First-principles data

crystal & symmetry & case & method & theoretical direct gap Eg,dir [eV] \\
\hline
rhombohedral ordered Sc₀.₅Ga₀.₁₂₅Al₀.₃₇₅N & R3m & - & DFT-PBEsol & 1.007 \\
monoclinic SnCsF₂Br & Cm & +1.5% [010] uniaxial strain, lateral dimensions fixed & PBEsol+D3(BJ) & 3.286 \\